Relaxed structures from a DFT study of SiH3N(CH3)2 adsorbed on Ni/Si-terminated NiSi(111) precovered with 1.9 Me-amd per nm²

They can include metastable forms and reference structures, such as a clean host or a free molecule. Learned potentials proposed many of the starting structures, and made any amorphous part.

A slab (C14H36N7Ni56Si65), relaxed in rev-vdW-DF2 with the first 68 atoms held:
178
Lattice="12.7812 0 0 -2.3901 12.0786 0 0 0 30" pbc="T T F"
Si 12.391 1.375 6
Si 5.402 4.395 6
Si 11.196 7.415 6
Si 4.207 10.434 6
Ni 7.761 0.351 6.214
Ni 0.773 3.371 6.214
Ni 6.566 6.391 6.214
Ni -0.422 9.41 6.214
Si 2.795 2.331 6.349
Si 8.588 5.351 6.349
Si 1.6 8.37 6.349
Si 7.393 11.39 6.349
Si 8.068 2.721 6.425
Si 1.08 5.741 6.425
Si 6.873 8.76 6.425
Si -0.115 11.78 6.425
Ni 10.09 1.681 6.56
Ni 3.102 4.701 6.56
Ni 8.895 7.72 6.56
Ni 1.907 10.74 6.56
Si 5.46 0.657 6.774
Si 11.253 3.677 6.774
Si 4.265 6.697 6.774
Si 10.058 9.716 6.774
Ni 4.741 2.824 7.511
Ni 10.534 5.844 7.511
Ni 3.546 8.863 7.511
Ni 9.339 11.883 7.511
Ni 1.213 1.257 7.78
Ni 7.006 4.277 7.78
Ni 0.018 7.296 7.78
Ni 5.811 10.316 7.78
Si 7.483 0.404 8.517
Si 0.494 3.424 8.517
Si 6.288 6.444 8.517
Si -0.7 9.463 8.517
Ni 8.646 2.4 8.731
Ni 1.658 5.42 8.731
Ni 7.451 8.439 8.731
Ni 0.463 11.459 8.731
Si 10.668 1.36 8.866
Si 3.16 1.75 8.942
Si 3.68 4.38 8.866
Si 8.953 4.77 8.942
Si 9.473 7.399 8.866
Si 1.965 7.789 8.942
Si 2.485 10.419 8.866
Si 7.758 10.809 8.942
Ni 5.182 0.71 9.077
Ni 10.975 3.73 9.077
Ni 3.987 6.749 9.077
Ni 9.78 9.769 9.077
Si 6.345 2.706 9.291
Si -0.643 5.725 9.291
Si 5.15 8.745 9.291
Si -1.838 11.765 9.291
Ni -0.166 1.853 10.028
Ni 5.627 4.873 10.028
Ni -1.362 7.892 10.028
Ni 4.432 10.912 10.028
Ni 9.087 0.286 10.296
Ni 2.099 3.306 10.296
Ni 7.892 6.325 10.296
Ni 0.904 9.345 10.296
Si 8.368 2.453 11.033
Si 1.38 5.472 11.033
Si 7.173 8.492 11.033
Si 0.185 11.512 11.033
Ni 3.737 1.447 11.242
Ni 9.53 4.466 11.249
Ni 8.334 10.476 11.218
Ni 2.535 7.493 11.288
Si 5.749 0.374 11.402
Si 11.512 3.386 11.408
Si 4.531 6.407 11.417
Si 10.371 9.426 11.429
Si 2.876 9.827 11.426
Si 11.015 0.773 11.469
Si 4.036 3.805 11.459
Si 9.849 6.802 11.499
Ni 6.041 2.73 11.556
Ni -0.915 5.743 11.606
Ni 4.907 8.756 11.573
Ni -2.121 11.786 11.578
Si 1.462 1.698 11.729
Si 7.264 4.718 11.741
Si 0.24 7.77 11.766
Si 6.041 10.81 11.769
Ni 0.644 3.878 12.582
Ni 6.459 6.906 12.573
Ni -0.473 9.962 12.615
Ni 7.607 0.914 12.652
Ni 8.73 8.372 12.826
Ni 1.786 11.378 12.78
Ni 9.933 2.324 12.865
Ni 2.929 5.33 12.851
Si 3.395 1.33 13.636
Ni 3.468 9.338 13.607
Si 7.95 10.421 13.592
Ni 11.48 0.41 13.69
Ni 4.465 3.422 13.706
Si 9.2 4.406 13.653
Si 2.158 7.365 13.673
Ni 10.384 6.463 13.754
Ni 1.068 1.481 13.872
Si 6.483 2.45 13.881
Ni 6.861 4.645 13.879
Ni 5.623 10.782 13.942
Si 11.896 2.679 14.002
Si -0.149 5.561 14.023
Si 4.874 5.728 14.025
Ni -0.11 7.796 13.957
Si 5.697 8.561 13.978
Si 10.671 8.847 13.997
Si -1.798 11.339 13.98
Si 2.233 3.577 14.214
Si 8.104 6.646 14.223
Si 1.29 9.692 14.224
Si 3.537 11.606 14.178
Si 9.293 0.546 14.264
N 11.938 3.451 15.588
N 4.958 6.555 15.584
C 0.163 4.544 15.721
C 6 7.62 15.696
N 1.532 3.995 15.77
N 7.36 7.058 15.76
N 1.212 10.294 15.967
N 3.013 11.839 15.95
H 7.234 0.721 16.255
H 10.285 2.408 16.322
H 3.232 5.626 16.306
H -0.161 8.745 16.266
H 10.1 4.174 16.408
C 10.831 3.345 16.519
C 3.867 6.493 16.542
H 3.215 7.392 16.5
C 1.944 11.273 16.537
H 9.268 12.069 16.617
H 4.755 9.065 16.738
H 9.436 9.636 16.695
C 6.263 0.633 16.763
H 2.876 2.786 16.829
H -1.086 5.945 16.82
C 5.741 8.588 16.848
H 6.499 9.384 16.813
C 0.183 9.647 16.797
H 5.838 1.646 16.868
C -0.101 5.464 16.911
H 8.72 5.921 16.877
H 0.663 6.256 16.914
C 1.896 3.264 16.981
C 7.739 6.401 17.006
H -0.694 10.297 16.957
H 1.161 2.469 17.215
H 7.009 5.617 17.291
H 11.177 3.324 17.565
H 4.239 6.383 17.575
C 11.654 0.01 17.721
H 6.448 0.199 17.757
H 7.824 7.119 17.84
H 5.785 8.1 17.836
H 0.592 9.336 17.771
C 9.472 9.67 17.8
H 1.981 3.935 17.854
H -0.057 4.936 17.877
C 1.526 11.752 17.904
H 12.12 0.954 18.043
H 0.432 11.762 17.98
H 10.593 0.015 18.052
H 4.28 0.686 18.101
H 10.11 8.841 18.143
H 8.443 9.49 18.173
N 10.01 10.95 18.248
H 1.906 11.091 18.702
Si -2.089 11.063 19.832
H 1.019 0.291 19.927
H -1.135 9.926 20.002
H 9.704 11 20.964

A slab (C14H36N7Ni56Si65), relaxed in rev-vdW-DF2 with the first 68 atoms held:
178
Lattice="12.7812 0 0 -2.3901 12.0786 0 0 0 30" pbc="T T F"
Si 12.391 1.375 6
Si 5.402 4.395 6
Si 11.195 7.415 6
Si 4.207 10.434 6
Ni 7.761 0.351 6.214
Ni 0.773 3.371 6.214
Ni 6.566 6.391 6.214
Ni -0.422 9.41 6.214
Si 2.795 2.331 6.349
Si 8.588 5.351 6.349
Si 1.6 8.37 6.349
Si 7.393 11.39 6.349
Si 8.068 2.721 6.425
Si 1.08 5.741 6.425
Si 6.873 8.76 6.425
Si -0.115 11.78 6.425
Ni 10.09 1.681 6.56
Ni 3.102 4.701 6.56
Ni 8.895 7.721 6.56
Ni 1.907 10.74 6.56
Si 5.46 0.657 6.774
Si 11.253 3.677 6.774
Si 4.265 6.697 6.774
Si 10.058 9.716 6.774
Ni 4.741 2.824 7.511
Ni 10.534 5.844 7.511
Ni 3.546 8.863 7.511
Ni 9.339 11.883 7.511
Ni 1.213 1.257 7.78
Ni 7.007 4.277 7.78
Ni 0.018 7.296 7.78
Ni 5.811 10.316 7.78
Si 7.483 0.404 8.517
Si 0.494 3.424 8.517
Si 6.288 6.443 8.517
Si -0.701 9.463 8.517
Ni 8.646 2.4 8.731
Ni 1.658 5.42 8.731
Ni 7.451 8.439 8.731
Ni 0.463 11.459 8.731
Si 10.668 1.36 8.866
Si 3.16 1.75 8.942
Si 3.68 4.379 8.866
Si 8.953 4.77 8.942
Si 9.473 7.399 8.866
Si 1.965 7.789 8.942
Si 2.485 10.419 8.866
Si 7.758 10.809 8.942
Ni 5.182 0.71 9.077
Ni 10.975 3.73 9.077
Ni 3.987 6.749 9.077
Ni 9.78 9.769 9.077
Si 6.345 2.706 9.291
Si -0.643 5.725 9.291
Si 5.15 8.745 9.291
Si -1.838 11.765 9.291
Ni -0.167 1.853 10.028
Ni 5.627 4.873 10.028
Ni -1.362 7.892 10.028
Ni 4.432 10.912 10.028
Ni 9.087 0.286 10.296
Ni 2.099 3.305 10.296
Ni 7.892 6.325 10.296
Ni 0.903 9.345 10.296
Si 8.368 2.453 11.033
Si 1.38 5.472 11.033
Si 7.173 8.492 11.033
Si 0.185 11.512 11.033
Ni 8.348 10.512 11.231
Ni 3.765 1.437 11.253
Ni 9.515 4.459 11.274
Ni 2.512 7.495 11.295
Si 5.761 0.371 11.425
Si 11.516 3.38 11.408
Si 4.514 6.393 11.41
Si 9.828 6.833 11.446
Si 10.363 9.446 11.394
Si 2.849 9.849 11.42
Si 11.023 0.788 11.51
Si 4.056 3.779 11.487
Ni -0.961 5.747 11.522
Ni 6.077 2.727 11.602
Ni 4.878 8.777 11.618
Ni -2.12 11.81 11.594
Si 1.493 1.689 11.687
Si 7.239 4.737 11.736
Si 0.208 7.768 11.766
Si 6.06 10.77 11.784
Ni 6.464 6.904 12.533
Ni 7.667 0.878 12.607
Ni 0.638 3.896 12.608
Ni -0.532 9.995 12.656
Ni 2.902 5.286 12.834
Ni 8.707 8.361 12.794
Ni 9.989 2.368 12.928
Ni 1.793 11.379 12.863
Ni 3.274 9.429 13.636
Si 8.106 10.459 13.589
Si 3.39 1.325 13.655
Ni 4.545 3.387 13.737
Si 9.128 4.394 13.667
Ni 10.27 6.446 13.677
Si 2.102 7.344 13.661
Ni 11.519 0.418 13.791
Ni 1.052 1.492 13.797
Si -0.457 5.521 13.773
Ni 6.824 4.733 13.897
Ni -0.207 7.717 13.948
Si 10.61 8.832 13.901
Si 6.799 2.523 14.006
Si 4.83 5.761 13.958
Si 5.119 8.173 13.998
Ni 5.733 10.54 14.005
Si 3.762 11.728 14.042
Si 11.985 2.737 14.103
Si 2.224 3.463 14.189
Si 8.042 6.68 14.245
Si 1.086 9.651 14.211
Si -1.639 11.359 14.177
Si 9.244 0.609 14.27
N 6.142 0.523 15.587
H 5.618 10.566 15.592
C 7.151 1.621 15.722
N 8.536 1.13 15.805
Si 6.501 9.097 15.762
N -0.625 3.378 15.871
N 1.71 3.86 15.927
N 7.692 7.314 16.006
N 0.756 9.801 16.029
N -1.213 11.119 16.04
H 10.171 2.737 16.095
H 9.511 8.402 16.197
H 2.668 8.977 16.239
H 7.752 9.825 16.203
H 1.944 11.766 16.186
H 12.476 0.491 16.264
H 3.764 4.009 16.258
H 5.943 6.16 16.372
C 5.036 0.46 16.522
C 0.47 3.882 16.47
H 4.462 1.407 16.57
C 10.892 3.381 16.618
H 5.917 3.103 16.742
H 10.457 4.397 16.661
C 8.922 7.657 16.749
C -0.305 10.354 16.655
C 2.834 4.323 16.756
H 2.862 5.426 16.83
C 6.913 6.371 16.842
C 6.858 2.555 16.893
H 7.67 3.295 16.944
H 9.552 6.761 16.896
C 1.767 9.116 16.855
C -2.192 11.817 16.889
H 9.911 0.05 16.958
H 7.456 5.419 16.959
H 5.702 8.833 17.02
C 8.91 0.497 17.06
H 1.422 8.12 17.18
H 9.814 11.133 17.273
H 5.819 11.762 17.338
H 5.372 0.204 17.545
H 11.024 2.991 17.64
H 0.691 0.253 17.729
H 8.649 8.078 17.733
H 2.045 9.72 17.731
H 2.811 3.881 17.763
C 0.305 4.529 17.824
H 6.745 6.819 17.835
H 8.945 1.224 17.891
H 6.807 2.028 17.861
H -0.69 4.974 17.923
H 1.045 5.323 17.97
C -0.468 10.077 18.131
H -0.082 9.084 18.386
H -1.522 10.119 18.424
H 0.43 3.799 18.643
H 0.081 10.814 18.74

A slab (C14H36N7Ni56Si65), relaxed in rev-vdW-DF2 with the first 68 atoms held:
178
Lattice="12.7812 0 0 -2.3901 12.0786 0 0 0 30" pbc="T T F"
Si 12.391 1.375 6
Si 5.402 4.395 6
Si 11.195 7.415 6
Si 4.207 10.434 6
Ni 7.761 0.351 6.214
Ni 0.773 3.371 6.214
Ni 6.566 6.391 6.214
Ni -0.422 9.41 6.214
Si 2.795 2.331 6.349
Si 8.588 5.351 6.349
Si 1.6 8.37 6.349
Si 7.393 11.39 6.349
Si 8.068 2.721 6.425
Si 1.08 5.741 6.425
Si 6.873 8.76 6.425
Si -0.115 11.78 6.425
Ni 10.09 1.681 6.56
Ni 3.102 4.701 6.56
Ni 8.895 7.721 6.56
Ni 1.907 10.74 6.56
Si 5.46 0.657 6.774
Si 11.253 3.677 6.774
Si 4.265 6.697 6.774
Si 10.058 9.716 6.774
Ni 4.741 2.824 7.511
Ni 10.534 5.844 7.511
Ni 3.546 8.863 7.511
Ni 9.339 11.883 7.511
Ni 1.213 1.257 7.78
Ni 7.007 4.277 7.78
Ni 0.018 7.296 7.78
Ni 5.811 10.316 7.78
Si 7.483 0.404 8.517
Si 0.494 3.424 8.517
Si 6.288 6.443 8.517
Si -0.701 9.463 8.517
Ni 8.646 2.4 8.731
Ni 1.658 5.42 8.731
Ni 7.451 8.439 8.731
Ni 0.463 11.459 8.731
Si 10.668 1.36 8.866
Si 3.16 1.75 8.942
Si 3.68 4.379 8.866
Si 8.953 4.77 8.942
Si 9.473 7.399 8.866
Si 1.965 7.789 8.942
Si 2.485 10.419 8.866
Si 7.758 10.809 8.942
Ni 5.182 0.71 9.077
Ni 10.975 3.73 9.077
Ni 3.987 6.749 9.077
Ni 9.78 9.769 9.077
Si 6.345 2.706 9.291
Si -0.643 5.725 9.291
Si 5.15 8.745 9.291
Si -1.838 11.765 9.291
Ni -0.167 1.853 10.028
Ni 5.627 4.873 10.028
Ni -1.362 7.892 10.028
Ni 4.432 10.912 10.028
Ni 9.087 0.286 10.296
Ni 2.099 3.305 10.296
Ni 7.892 6.325 10.296
Ni 0.903 9.345 10.296
Si 8.368 2.453 11.033
Si 1.38 5.472 11.033
Si 7.173 8.492 11.033
Si 0.185 11.512 11.033
Ni 3.729 1.453 11.246
Ni 8.317 10.478 11.244
Ni 9.54 4.472 11.251
Ni 2.525 7.492 11.284
Si 5.742 0.385 11.391
Si 11.518 3.386 11.41
Si 4.532 6.411 11.414
Si 10.346 9.415 11.434
Si 2.843 9.861 11.425
Si 11.018 0.767 11.46
Si 4.022 3.823 11.481
Si 9.853 6.808 11.497
Ni 4.845 8.769 11.516
Ni 6.044 2.754 11.592
Ni -0.914 5.745 11.604
Ni -2.124 11.78 11.583
Si 1.452 1.702 11.729
Si 7.276 4.714 11.713
Si 0.234 7.771 11.764
Si 6.018 10.793 11.808
Ni 7.653 0.893 12.558
Ni 0.643 3.888 12.589
Ni 6.45 6.911 12.611
Ni -0.486 9.96 12.607
Ni 1.775 11.407 12.807
Ni 9.944 2.305 12.859
Ni 2.99 5.392 12.91
Ni 8.722 8.322 12.863
Si 3.391 1.358 13.64
Ni 3.379 9.433 13.606
Si 7.943 10.387 13.633
Ni 11.476 0.395 13.681
Ni 4.45 3.445 13.739
Si 9.219 4.348 13.665
Si 2.156 7.407 13.67
Si 5.492 8.623 13.74
Ni 6.861 4.439 13.836
Ni 10.35 6.422 13.758
Ni 1.068 1.473 13.874
Si 6.316 2.222 13.917
Si 11.902 2.666 14.004
Si -0.2 5.546 14.034
Ni -0.125 7.78 13.955
Si 10.662 8.832 13.982
Ni 5.593 10.808 14.028
Si -1.81 11.325 13.985
Si 5.012 5.719 14.071
Si 9.294 0.547 14.242
Si 2.221 3.605 14.214
Si 8.019 6.462 14.198
Si 1.213 9.712 14.246
Si 3.5 11.718 14.256
N 11.944 3.432 15.595
C 0.147 4.543 15.729
N 1.529 4.027 15.777
N 5.138 6.406 15.814
N 7.472 6.894 15.914
N 1.109 10.3 16.003
N 2.937 11.815 16.047
H 3.177 5.701 16.063
H 9.517 7.056 16.3
H -0.261 8.749 16.284
H 7.166 0.659 16.402
H 10.347 2.323 16.351
C 6.216 6.944 16.416
H 10.104 4.082 16.474
H 3.393 7.404 16.532
C 10.865 3.275 16.55
C 3.866 6.404 16.551
C 1.847 11.264 16.598
H 2.894 2.833 16.826
H -1.132 5.903 16.841
C 8.573 7.393 16.754
H 8.599 8.497 16.78
C 0.057 9.664 16.808
C 6.183 0.584 16.889
C -0.131 5.455 16.921
H 0.605 6.273 16.913
H -0.835 10.308 16.909
H 5.778 1.605 16.995
C 1.908 3.299 16.984
H 1.184 2.495 17.224
H 11.239 3.244 17.586
H 4.005 6.08 17.593
C 6.015 7.66 17.728
H 8.516 6.996 17.778
H 5.016 8.107 17.774
H 6.745 8.467 17.844
H 0.426 9.379 17.805
H 6.336 0.138 17.883
H 1.989 3.971 17.858
H -0.061 4.931 17.889
H 0.313 11.745 18.029
C 1.407 11.745 17.96
H 4.147 0.686 18.147
H 6.124 6.977 18.587
H 1.793 11.099 18.767
H 6.713 9.826 20.257
H 8.031 7.831 20.848
Si 7.344 9.051 21.365
H 7.557 11.861 21.615
N 8.536 10.061 22.102
H 6.24 8.589 22.277
H 9.174 12.054 22.333
C 8.245 11.459 22.372
H 9.735 8.45 22.737
C 9.507 9.488 23.019
H 10.45 10.062 22.983
H 7.79 11.618 23.372
H 9.157 9.49 24.072

A slab (C14H36N7Ni56Si65), relaxed in rev-vdW-DF2 with the first 68 atoms held:
178
Lattice="12.7812 0 0 -2.3901 12.0786 0 0 0 30" pbc="T T F"
Si 12.391 1.375 6
Si 5.402 4.395 6
Si 11.195 7.415 6
Si 4.207 10.434 6
Ni 7.761 0.351 6.214
Ni 0.773 3.371 6.214
Ni 6.566 6.391 6.214
Ni -0.422 9.41 6.214
Si 2.795 2.331 6.349
Si 8.588 5.351 6.349
Si 1.6 8.37 6.349
Si 7.393 11.39 6.349
Si 8.068 2.721 6.425
Si 1.08 5.741 6.425
Si 6.873 8.76 6.425
Si -0.115 11.78 6.425
Ni 10.09 1.681 6.56
Ni 3.102 4.701 6.56
Ni 8.895 7.721 6.56
Ni 1.907 10.74 6.56
Si 5.46 0.657 6.774
Si 11.253 3.677 6.774
Si 4.265 6.697 6.774
Si 10.058 9.716 6.774
Ni 4.741 2.824 7.511
Ni 10.534 5.844 7.511
Ni 3.546 8.863 7.511
Ni 9.339 11.883 7.511
Ni 1.213 1.257 7.78
Ni 7.007 4.277 7.78
Ni 0.018 7.296 7.78
Ni 5.811 10.316 7.78
Si 7.483 0.404 8.517
Si 0.494 3.424 8.517
Si 6.288 6.443 8.517
Si -0.701 9.463 8.517
Ni 8.646 2.4 8.731
Ni 1.658 5.42 8.731
Ni 7.451 8.439 8.731
Ni 0.463 11.459 8.731
Si 10.668 1.36 8.866
Si 3.16 1.75 8.942
Si 3.68 4.379 8.866
Si 8.953 4.77 8.942
Si 9.473 7.399 8.866
Si 1.965 7.789 8.942
Si 2.485 10.419 8.866
Si 7.758 10.809 8.942
Ni 5.182 0.71 9.077
Ni 10.975 3.73 9.077
Ni 3.987 6.749 9.077
Ni 9.78 9.769 9.077
Si 6.345 2.706 9.291
Si -0.643 5.725 9.291
Si 5.15 8.745 9.291
Si -1.838 11.765 9.291
Ni -0.167 1.853 10.028
Ni 5.627 4.873 10.028
Ni -1.362 7.892 10.028
Ni 4.432 10.912 10.028
Ni 9.087 0.286 10.296
Ni 2.099 3.305 10.296
Ni 7.892 6.325 10.296
Ni 0.903 9.345 10.296
Si 8.368 2.453 11.033
Si 1.38 5.472 11.033
Si 7.173 8.492 11.033
Si 0.185 11.512 11.033
Ni 3.728 1.424 11.224
Ni 8.317 10.504 11.24
Ni 9.519 4.48 11.292
Ni 2.513 7.486 11.26
Si 5.774 0.394 11.397
Si 11.546 3.387 11.408
Si 4.563 6.412 11.427
Si 9.835 6.849 11.381
Si 10.359 9.456 11.407
Si 2.836 9.866 11.433
Si 11.024 0.785 11.47
Si 4.022 3.8 11.505
Ni -0.94 5.745 11.528
Ni 4.846 8.772 11.542
Ni 6.052 2.748 11.582
Ni -2.13 11.796 11.556
Si 1.44 1.733 11.809
Si 7.216 4.743 11.786
Si 0.212 7.771 11.88
Si 6.021 10.782 11.868
Ni 0.737 3.918 12.519
Ni 7.705 0.925 12.625
Ni 6.514 6.949 12.596
Ni 9.956 2.366 12.845
Ni 8.753 8.387 12.775
Ni -0.595 9.967 12.778
Ni 1.75 11.438 12.832
Ni 2.953 5.398 12.866
Ni 10.351 6.408 13.541
Si 3.441 1.457 13.604
Si 2.259 7.476 13.627
Ni 3.359 9.563 13.632
Si 8.085 10.485 13.601
Ni 11.56 0.51 13.708
Ni 4.549 3.545 13.732
Si 9.144 4.379 13.663
Si -0.447 5.411 13.827
Si -1.565 11.681 13.84
Si 5.32 8.481 13.856
Si 3.709 11.924 13.923
Ni 1.106 1.793 14.034
Si 6.496 2.446 13.966
Si 11.914 2.905 13.988
Ni 6.861 4.724 13.997
Si 4.905 5.913 14.025
Si 10.526 8.645 14.139
Si 8.215 6.679 14.219
Ni -0.099 7.737 14.173
Si 1.17 9.695 14.241
Ni 5.749 10.793 14.16
Si 9.357 0.671 14.265
Si 2.339 3.667 14.317
N 9.879 8.927 15.903
H 1.49 11.935 15.939
N 9.066 0.977 16.037
H 10.16 2.754 15.985
N 8.222 7.221 15.984
N 1.055 9.898 16.045
H -1.369 10.332 16.122
N 0.032 7.835 16.172
N 5.66 10.995 16.16
H 7.228 5.428 16.383
H 11.457 6.273 16.423
C 8.874 8.279 16.515
H 4.023 9.725 16.545
H 5.603 8.96 16.61
C 10.494 10.036 16.642
C 9.504 2.212 16.679
H 9.836 10.921 16.667
C 1.425 11.149 16.703
C 8.419 0.023 16.766
C 0.639 8.827 16.782
H 8.651 2.875 16.91
C 7.395 6.398 16.88
C 5.064 9.884 16.879
H 0.299 5.914 17.045
C -0.465 6.709 16.953
H 6.398 6.837 17.06
H 2.405 11.095 17.21
H 0.66 11.456 17.435
H 10.078 2.018 17.6
H 10.758 9.741 17.67
H 7.904 6.216 17.839
C 8.435 8.778 17.871
H 8.376 9.875 17.863
H -0.794 7.004 17.963
H 5.091 9.989 17.975
H 7.45 8.389 18.141
C 8.162 0.324 18.221
H 7.79 1.351 18.335
C 0.911 8.822 18.266
H 1.739 9.494 18.516
H 1.172 7.811 18.603
H 9.146 8.49 18.664
H 5.031 11.731 18.662
H 9.088 0.255 18.815
H 0.031 9.149 18.844
H 7.776 3.905 19.057
H 5.764 2.784 19.826
H 9.239 3.905 20.073
C 8.141 3.964 20.098
H 7.859 4.964 20.492
C 6.13 2.852 20.866
N 7.585 2.874 20.884
H 5.681 3.76 21.317
H 5.752 1.977 21.414
H 9.865 2.1 21.88
Si 8.438 2.292 22.272
H 7.809 1.003 22.68
H 8.415 3.209 23.464

A slab (C12H27N6Ni56Si64), relaxed in rev-vdW-DF2 with the first 68 atoms held:
165
Lattice="12.7812 0 0 -2.3901 12.0786 0 0 0 30" pbc="T T F"
Si 12.391 1.375 6
Si 5.402 4.395 6
Si 11.195 7.415 6
Si 4.207 10.434 6
Ni 7.761 0.351 6.214
Ni 0.773 3.371 6.214
Ni 6.566 6.391 6.214
Ni -0.422 9.41 6.214
Si 2.795 2.331 6.349
Si 8.588 5.351 6.349
Si 1.6 8.37 6.349
Si 7.393 11.39 6.349
Si 8.068 2.721 6.425
Si 1.08 5.741 6.425
Si 6.873 8.76 6.425
Si -0.115 11.78 6.425
Ni 10.09 1.681 6.56
Ni 3.102 4.701 6.56
Ni 8.895 7.721 6.56
Ni 1.907 10.74 6.56
Si 5.46 0.657 6.774
Si 11.253 3.677 6.774
Si 4.265 6.697 6.774
Si 10.058 9.716 6.774
Ni 4.741 2.824 7.511
Ni 10.534 5.844 7.511
Ni 3.546 8.863 7.511
Ni 9.339 11.883 7.511
Ni 1.213 1.257 7.78
Ni 7.007 4.277 7.78
Ni 0.018 7.296 7.78
Ni 5.811 10.316 7.78
Si 7.483 0.404 8.517
Si 0.494 3.424 8.517
Si 6.288 6.443 8.517
Si -0.701 9.463 8.517
Ni 8.646 2.4 8.731
Ni 1.658 5.42 8.731
Ni 7.451 8.439 8.731
Ni 0.463 11.459 8.731
Si 10.668 1.36 8.866
Si 3.16 1.75 8.942
Si 3.68 4.379 8.866
Si 8.953 4.77 8.942
Si 9.473 7.399 8.866
Si 1.965 7.789 8.942
Si 2.485 10.419 8.866
Si 7.758 10.809 8.942
Ni 5.182 0.71 9.077
Ni 10.975 3.73 9.077
Ni 3.987 6.749 9.077
Ni 9.78 9.769 9.077
Si 6.345 2.706 9.291
Si -0.643 5.725 9.291
Si 5.15 8.745 9.291
Si -1.838 11.765 9.291
Ni -0.167 1.853 10.028
Ni 5.627 4.873 10.028
Ni -1.362 7.892 10.028
Ni 4.432 10.912 10.028
Ni 9.087 0.286 10.296
Ni 2.099 3.305 10.296
Ni 7.892 6.325 10.296
Ni 0.903 9.345 10.296
Si 8.368 2.453 11.033
Si 1.38 5.472 11.033
Si 7.173 8.492 11.033
Si 0.185 11.512 11.033
Ni 3.759 1.446 11.246
Ni 9.514 4.433 11.224
Ni 2.511 7.486 11.285
Ni 8.346 10.517 11.275
Si 5.743 0.372 11.417
Si 11.52 3.378 11.402
Si 4.518 6.387 11.423
Si 10.349 9.425 11.415
Si 2.836 9.851 11.435
Si 11.034 0.782 11.491
Si 4.059 3.783 11.509
Ni -0.955 5.739 11.517
Si 9.822 6.805 11.481
Ni 6.083 2.727 11.611
Ni 4.85 8.765 11.58
Ni -2.111 11.796 11.587
Si 1.492 1.687 11.68
Si 6.062 10.754 11.727
Si 7.231 4.756 11.768
Si 0.208 7.763 11.768
Ni 6.47 6.915 12.524
Ni 7.66 0.855 12.585
Ni 0.644 3.894 12.61
Ni -0.546 9.987 12.664
Ni 8.699 8.327 12.827
Ni 9.989 2.345 12.913
Ni 2.931 5.311 12.87
Ni 1.773 11.387 12.863
Si 9.179 4.381 13.616
Ni 11.53 0.37 13.746
Si 3.405 1.341 13.653
Ni 10.309 6.451 13.715
Si 2.117 7.364 13.662
Ni 3.276 9.442 13.656
Si 8.022 10.399 13.669
Ni 1.062 1.487 13.789
Ni 4.561 3.398 13.76
Si -0.422 5.53 13.772
Ni 6.844 4.724 13.946
Ni 5.674 10.51 13.871
Si 6.848 2.508 14.025
Si 4.878 5.815 14.015
Ni -0.2 7.725 13.951
Si 5.175 8.28 13.961
Si 10.591 8.822 13.953
Si 3.732 11.722 14.025
Si 11.978 2.704 14.074
Si 9.27 0.54 14.204
Si 2.228 3.466 14.19
Si 1.085 9.655 14.216
Si -1.631 11.352 14.176
Si 8.08 6.582 14.273
N 6.168 0.465 15.599
C 7.209 1.532 15.719
N 8.559 0.945 15.762
N -0.646 3.332 15.844
N 1.687 3.833 15.926
N 0.757 9.805 16.033
N -1.194 11.146 16.036
H 10.17 2.633 16.072
H 12.502 0.53 16.243
H 2.642 8.923 16.241
H 3.739 3.991 16.282
H 1.987 11.723 16.264
H 4.436 1.404 16.427
C 5.042 0.478 16.512
C 0.44 3.842 16.454
C 10.865 3.313 16.585
H 10.399 4.315 16.606
C -0.292 10.382 16.658
H 6.023 2.979 16.838
C 2.801 4.293 16.771
H 7.425 11.699 16.795
C 6.992 2.465 16.907
H 7.77 3.243 16.884
H 2.823 5.394 16.858
C 1.75 9.096 16.86
C -2.162 11.868 16.878
C 8.888 0.189 16.965
H 1.373 8.115 17.197
H 5.701 11.541 17.216
H 9.848 11.195 17.288
H 5.367 0.369 17.562
H 11.003 2.946 17.613
H 0.732 0.321 17.701
H 2.05 9.698 17.729
H 9.049 0.85 17.836
H 2.768 3.839 17.773
C 0.253 4.485 17.808
H 7.044 1.943 17.878
H -0.739 4.941 17.884
H 0.998 5.27 17.974
C -0.442 10.136 18.14
H -0.085 9.135 18.406
H -1.488 10.216 18.451
H 0.351 3.75 18.625
H 0.142 10.865 18.727
